Computed values

compound, space group, system, functional, substitution energy [eV]
tetragonal Ag2CuSbS4, #121, "S-site Se (SeS), 1-in-16 replacement", GGA-PBEsol, 0.16
4H-SnS2, #186, "S-site I (IS) (site 2 of 2), 1-in-16 replacement", HSE06+D3(BJ), 0.79
trigonal HfNiAuAl, #164, "Hf-site Sc (ScHf), 1-in-8 replacement", MACE-MPA-0 (machine-learned potential), -0.28
monoclinic Cd7ZnSeTe7, #8, "Te-site Sb (SbTe) (site 3 of 7), 1-in-21 replacement", GGA-PBEsol, 1.53